Computed values

Compound, System, Theory, Remark, Result
gas-phase reaction SiCpCl3 → SiCl3 + Cp, -, r²SCAN-D4//PBE0-D3(BJ), not checked against measurements, reaction enthalpy for bond cleavage at 298 K 285.3 kJ/mol
gas-phase reaction CH3C(O)OH + SiH(OSiH3)3 → H2 + Si(OSiH3)3(OC(O)(CH3)), second reactant: a molecular model of a hydride; surface modeled: silica, PBE0-D3(BJ)//ωB97X-D3(BJ), not checked against measurements, ΔH_rxn at 298 K -99.3 kJ/mol